Simulation summary

[DFT-PBEsol] tetragonal Pt4V [I4/m, tetragonal]: DOS within ~0.2 eV of EF = 1.211 states/eV per atom, polycrystalline shear modulus in the Voigt-Reuss-Hill approximation = 111.4 GPa, Hill-averaged Young's modulus = 295.3 GPa, c11 = 418.0 GPa, c12 = 195.4 GPa, c13 = 231.1 GPa